First-principles data

| Formula | Method | Lowest optical phonon at the zone centre (negative if imaginary) [cm⁻¹] |
|---|---|---|
| L12 Ni<sub>3</sub>Si | MACE-MPA-0 (machine-learned potential) | 166.5 |